Computed values

Crystal & Space group & Case & Functional & Result & experiment \\
\hline
Ge2TaSe4 & P3m1 & - & r2SCAN+rVV10 & crystallographic density D$_{x}$ 6.76 g/cm³; signed distance to the hull of all other phases (positive above) 23 meV per atom; energy of cohesion 4.41 eV atom⁻¹; density of states at the Fermi energy 0.31 per eV per atom & - \\
Ni$_{2}$Au & No. 147 & - & r²SCAN & crystallographic density D$_{x}$ 13.46 g/cm³; signed distance to the hull of all other phases (positive above) 26 meV per atom; energy of cohesion 4.22 eV atom⁻¹; density of states at the Fermi energy 0.88 per eV per atom & - \\
VNiC & No. 129 & - & r²SCAN & crystallographic density D$_{x}$ 6.89 g/cm³; signed distance to the hull of all other phases (positive above) 97 meV per atom; energy of cohesion 5.95 eV atom⁻¹; density of states at the Fermi energy 0.71 per eV per atom & - \\
VW$_{2}$ & No. 69 & - & r²SCAN & crystallographic density D$_{x}$ 15.41 g/cm³; energy of cohesion 6.93 eV atom⁻¹; density of states at the Fermi energy 0.536 per eV per atom & - \\
NaCuO$_{2}$ & No. 63 & - & r2SCAN+U & crystallographic density D$_{x}$ 3.82 g/cm³; signed distance to the hull of all other phases (positive above) 12 meV per atom & - \\
Al$_{2}$NbVTe$_{6}$ & No. 156 & - & r2SCAN+rVV10 & crystallographic density D$_{x}$ 5.55 g/cm³; signed distance to the hull of all other phases (positive above) 75 meV per atom; energy of cohesion 3.91 eV atom⁻¹ & - \\
RhVS4 & P1 & - & r2SCAN+rVV10 & crystallographic density D$_{x}$ 4.70 g/cm³; signed distance to the hull of all other phases (positive above) 49 meV per atom; energy of cohesion 4.63 eV atom⁻¹; density of states at the Fermi energy 0.23 per eV per atom & - \\
GaSi$_{3}$ & No. 164 & - & r²SCAN & crystallographic density D$_{x}$ 3.11 g/cm³; signed distance to the hull of all other phases (positive above) 142 meV per atom; energy of cohesion 4.07 eV atom⁻¹; density of states at the Fermi energy 0.15 per eV per atom & - \\
Cr$_{2}$MnGe & No. 119 & - & r²SCAN & crystallographic density D$_{x}$ 7.01 g/cm³; signed distance to the hull of all other phases (positive above) 41 meV per atom; energy of cohesion 3.56 eV atom⁻¹; density of states at the Fermi energy 0.38 per eV per atom & - \\
IrTe$_{2}$ & No. 164 & spin polarization neglected & r2SCAN+rVV10 & crystallographic density D$_{x}$ 10.17 g/cm³; energy of cohesion 4.51 eV atom⁻¹; density of states at the Fermi energy 0.566 per eV per atom & IrTe2 (P-3m1): density = 10.3 g/cm³ (X-ray density) \\
LiFeP2O7 & P-1 & - & r2SCAN+U & crystallographic density D$_{x}$ 3.11 g/cm³ & - \\
Mo$_{5}$B$_{3}$ & No. 140 & - & r²SCAN & crystallographic density D$_{x}$ 9.05 g/cm³; signed distance to the hull of all other phases (positive above) 24 meV per atom; energy of cohesion 6.21 eV atom⁻¹; density of states at the Fermi energy 0.48 per eV per atom & - \\
Rh$_{2}$Pt$_{3}$Zn$_{3}$ & No. 10 & - & r²SCAN & crystallographic density D$_{x}$ 14.54 g/cm³; energy of cohesion 4.47 eV atom⁻¹; density of states at the Fermi energy 0.622 per eV per atom & - \\
CuAu5Se3 & C2/m & - & r2SCAN+rVV10 & crystallographic density D$_{x}$ 11.18 g/cm³; signed distance to the hull of all other phases (positive above) 35 meV per atom; energy of cohesion 3.52 eV atom⁻¹; density of states at the Fermi energy 0.12 per eV per atom & - \\
PbBi$_{2}$MgO$_{8}$ & No. 2 & - & r²SCAN & crystallographic density D$_{x}$ 8.14 g/cm³; energy of cohesion 3.91 eV atom⁻¹ & - \\
MgBeO$_{2}$ & No. 166 & - & r²SCAN & crystallographic density D$_{x}$ 2.56 g/cm³; signed distance to the hull of all other phases (positive above) 352 meV per atom; energy of cohesion 5.42 eV atom⁻¹ & - \\
Al$_{3}$Sn$_{2}$F$_{17}$ & No. 166 & - & r²SCAN & crystallographic density D$_{x}$ 3.66 g/cm³; energy of cohesion 4.72 eV atom⁻¹ & - \\
Ba$_{3}$Os$_{5}$O$_{15}$ & No. 127 & - & PBEsol & crystallographic density D$_{x}$ 9.13 g/cm³; signed distance to the hull of all other phases (positive above) 68 meV per atom; density of states at the Fermi energy 0.56 per eV per atom & - \\
Y$_{4}$CoSi$_{2}$ & No. 8 & - & r²SCAN & crystallographic density D$_{x}$ 4.75 g/cm³; energy of cohesion 4.92 eV atom⁻¹; density of states at the Fermi energy 0.474 per eV per atom & - \\
MnTcF6 & P2/c & - & r²SCAN & crystallographic density D$_{x}$ 4.09 g/cm³; signed distance to the hull of all other phases (positive above) 22 meV per atom; energy of cohesion 4.49 eV atom⁻¹ & - \\
Re$_{4}$Os$_{5}$B & No. 10 & - & r²SCAN & crystallographic density D$_{x}$ 21.03 g/cm³; signed distance to the hull of all other phases (positive above) 19 meV per atom; energy of cohesion 7.72 eV atom⁻¹; density of states at the Fermi energy 0.54 per eV per atom & - \\
FeAl$_{3}$ & No. 123 & - & r²SCAN & crystallographic density D$_{x}$ 4.17 g/cm³; signed distance to the hull of all other phases (positive above) 117 meV per atom; energy of cohesion 3.97 eV atom⁻¹; density of states at the Fermi energy 0.18 per eV per atom & FeAl3 (C2/m): density = 3.896 g/cm³ \\
DyZr$_{3}$N$_{2}$ & No. 14 & - & r²SCAN & crystallographic density D$_{x}$ 7.43 g/cm³; signed distance to the hull of all other phases (positive above) 60 meV per atom; density of states at the Fermi energy 0.45 per eV per atom & - \\
Sr$_{2}$MoO$_{4}$ & No. 139 & - & HSE06 & crystallographic density D$_{x}$ 5.62 g/cm³; signed distance to the hull of all other phases (positive above) -11 meV per atom & - \\
SrLaAlO$_{4}$ & No. 107 & - & r²SCAN & crystallographic density D$_{x}$ 5.94 g/cm³; signed distance to the hull of all other phases (positive above) -10 meV per atom; energy of cohesion 6.40 eV atom⁻¹ & SrLaAlO4 (tetragonal, I4/mmm): density = 5.93 g/cm³ \\
Ru$_{6}$Si & No. 63 & - & r²SCAN & crystallographic density D$_{x}$ 11.06 g/cm³; signed distance to the hull of all other phases (positive above) 143 meV per atom; energy of cohesion 6.11 eV atom⁻¹; density of states at the Fermi energy 0.70 per eV per atom & - \\
Zr$_{3}$PtB$_{3}$ & No. 166 & - & r²SCAN & crystallographic density D$_{x}$ 8.42 g/cm³; signed distance to the hull of all other phases (positive above) 296 meV per atom; energy of cohesion 6.64 eV atom⁻¹; density of states at the Fermi energy 0.56 per eV per atom & - \\
W2Te3 & P21/m & - & r2SCAN+rVV10 & crystallographic density D$_{x}$ 9.87 g/cm³; signed distance to the hull of all other phases (positive above) 246 meV per atom; energy of cohesion 4.72 eV atom⁻¹; density of states at the Fermi energy 0.21 per eV per atom & - \\
Sr$_{4}$CaSi$_{2}$ & No. 11 & - & r²SCAN & crystallographic density D$_{x}$ 3.02 g/cm³; signed distance to the hull of all other phases (positive above) 31 meV per atom; energy of cohesion 3.06 eV atom⁻¹; density of states at the Fermi energy 0.13 per eV per atom & - \\
MoMn$_{3}$As$_{3}$ & No. 10 & - & r2SCAN+rVV10 & crystallographic density D$_{x}$ 6.98 g/cm³; signed distance to the hull of all other phases (positive above) 45 meV per atom; energy of cohesion 4.00 eV atom⁻¹; density of states at the Fermi energy 0.39 per eV per atom & - \\
FeIn$_{2}$Al$_{2}$O$_{6}$N & No. 186 & - & r2SCAN+U & crystallographic density D$_{x}$ 5.62 g/cm³; signed distance to the hull of all other phases (positive above) 71 meV per atom & - \\
tetragonal HfNbO4 & #109 & - & r²SCAN & crystallographic density D$_{x}$ 7.54 g/cm³; energy of cohesion 7.24 eV atom⁻¹ & - \\